Simulation summary

PBE0-D3(BJ)//ωB97X-D3(BJ) run on the gas-phase dissociation RuHF2 → RuHF + F (remark: not checked against measurements; a ground state's spin is unsure) finished: bond dissociation energy D_0 = 4.75 eV
CCSD(T)//ωB97X-D3(BJ) run on GeH(NH₂)₂ → Ge(NH₂)₂ + H (gas phase) (remark: not checked against measurements) finished: bond dissociation energy D_0 = 1.16 eV
ωB97M-V//ωB97X-D3(BJ) run on the gas-phase dissociation ZrF2Cl2 → ZrF2Cl + Cl (remark: not checked against measurements) finished: bond dissociation energy D_0 = 4.99 eV
r2SCAN-D4//ωB97X-D3(BJ) run on gas-phase dissociation ZnMeCl → ZnMe + Cl (remark: not checked against measurements) finished: bond dissociation energy D_0 = 4.66 eV